Simulation summary

optB86b-vdW on r2SCAN geometries gives Na dissolved in RuTi (#221) (rich limits from the elemental reference phases or the onset of spontaneous vacancy formation, neglecting secondary compound phases) (remark: the same calculation in r2SCAN missed its lab check; this route is in doubt) an equilibrium activation energy of diffusion by Ru vacancies, from its most stable site (Ru-rich) of 8.81 eV and an equilibrium activation energy of diffusion by Ru vacancies, from its most stable site (Ti-rich) of 4.98 eV.
r²SCAN predicts that Sb dissolved in Ru2Al3 (#139) (rich limits from the elemental reference phases or the onset of spontaneous vacancy formation, neglecting secondary compound phases) (remark: this method missed its lab check; this route is in doubt) has an equilibrium activation energy of diffusion by Ru vacancies, from its most stable site (Ru-rich) of 8.99 eV, an equilibrium activation energy of diffusion by Al vacancies, from its most stable site (Ru-rich) of 3.05 eV, an equilibrium activation energy of diffusion by Ru vacancies, from its most stable site (Al-rich) of 3.89 eV and an equilibrium activation energy of diffusion by Al vacancies, from its most stable site (Al-rich) of 4.33 eV.
optB86b-vdW on r2SCAN geometries gives Ag dissolved in RuSi (#221) (rich limits from the elemental reference phases or the onset of spontaneous vacancy formation, neglecting secondary compound phases) (remark: the same calculation in r2SCAN missed its lab check; may not be converged with the cell's size; this route is in doubt) an equilibrium activation energy of diffusion by Ru vacancies, from its most stable site (Ru-rich) of 6.08 eV, an equilibrium activation energy of diffusion by Si vacancies, from its most stable site (Ru-rich) of 2.39 eV, an equilibrium activation energy of diffusion by Ru vacancies, from its most stable site (Si-rich) of 4.27 eV and an equilibrium activation energy of diffusion by Si vacancies, from its most stable site (Si-rich) of 3.00 eV.